Formula	Symmetry	Method	Remark	Computed bandgap energy [eV]
GdNi3Al9	R32	r2SCAN	-	0.00
SrNb6O16	#38	GW (G0W0@r²SCAN)	-	3.17
TlBi2NpO8	C2/m	HSE06	-	1.48
C2H9CoNO7P2	P-1	HSE06	-	4.98
Ba2PmSbO6	#225	HSE06	4f levels left out	5.72
Mg(VO)2(PO4)2·4H2O	#87	r²SCAN+U	-	2.16
K2CdI2F2	#139	HSE06	-	3.74
Ce6MnSi2S14	P3	HSE06	-	2.30